DFT results

substitutional zinc (Zn_Al) near the interface in an amorphous Al2O3-on-InGaZnO4 stack, both layers amorphous, 0.4 Å into the amorphous Al2O3 from interface 2, at a site bonded to 4 O; HISS (remark: one site in one model; involves a charge at which the stack's own anions bond to each other; the same calculation in HSE06 missed its lab check); transition level above valence band of amorphous InGaZnO4 (+1/-1) 1.67 eV
a-Ga-Zn-O (cation ratio Ga:Zn = 1:2), Ga atom (bonded to 4 O; 2.46 Å from the defect) at interstitial H (charge +1; as a hydroxyl; nearest metals Zn at 2.2 Å, Ga at 2.5 Å, Zn at 2.5 Å, Zn at 2.9 Å and Ga at 3.0 Å); HSE06 on r2SCAN geometries (remark: such values missed their lab check; a learned potential made the glass; the sign means little, as η is near 1); quadrupole coupling C_Q of ⁷¹Ga -15.8 MHz